Calculated properties

MnFe2In3 [No. 65]
functional: r²SCAN
energy of formation: 0.14 eV per atom

wurtzite zinc selenide [No. 186], -3% biaxial strain parallel to (10-10)
functional: HISS
calculated band gap: 2.98 eV
lab value: unstrained ZnSe (wurtzite, P63mc): band gap 2.8 eV

LaCu2Zn2 [No. 139], +3% biaxial strain parallel to (110)
functional: BEEF-vdW
density of states within about 0.2 eV of the Fermi level: 0.649 states/eV per atom
energy relative to the unstrained cell: 5.697 meV/atom
mean in-plane stress, positive in tension: 1.764 GPa

rhombohedral BiAlO3 [No. 161]
functional: HSE06
calculated band gap: 4.09 eV

Co6Zn3Si2Ge [No. 65], -1% biaxial strain parallel to (001)
functional: r²SCAN
density of states within about 0.4 eV of the Fermi level: 0.515 states/eV per atom
energy relative to the unstrained cell: 0.654 meV/atom
mean in-plane stress, positive in tension: -0.862 GPa

HfZrS3Se [No. 6], [001] axis strained uniaxially by -1%
functional: HSE06+D3
volume: 23.6 Å³ per atom

Sn4PbSeTe4 [R3m]
functional: HSE12
mean electron mass: 0.18 electron masses

CdHg3STe3 [Amm2], +1.6% biaxial strain in the (001) plane, other dimensions held
functional: r²SCAN
lowest optical phonon at the zone centre (negative if imaginary): 16.70 cm⁻¹

Sc2AuZnSi2 [No. 187]
functional: SevenNet-0 (machine-learned potential)
elastic constant C44: 24.34 GPa
Poisson's ratio (Hill average): 0.384
longitudinal speed of sound in a polycrystal: 4.317 km/s
transverse speed of sound in a polycrystal: 1.875 km/s
elastic Debye temperature: 241.7 K

V2W3N5 [No. 187]
functional: PET-MAD-S 1.6 (machine-learned potential)
bulk modulus: 314 GPa

Sr3Ca3SnS8 [R-3m], +3% uniaxial strain along [11-20], other dimensions held
functional: GGA-PBEsol
calculated band gap: 1.07 eV

ordered Sc0.75Al0.25N [No. 65]
functional: r²SCAN
calculated band gap: 0.66 eV